DFT results

Within LDA, YCu4Ga (Cmmm) is found to have a calculated electronic band gap of 0.00 eV.
ordered CsCd0.5Zn0.5F3 (Fm-3m, No. 225) was studied in DD-RSH-CAM, where its calculated electronic band gap equals 9.39 eV.
Within vdW-DF3-opt2, Cs2NaAuO (P4/mmm, No. 123) is found to have a calculated electronic band gap of 0.60 eV.
Within GGA-PBEsol, CSi11 (P3m1) is found to have a calculated electronic band gap of 0.00 eV.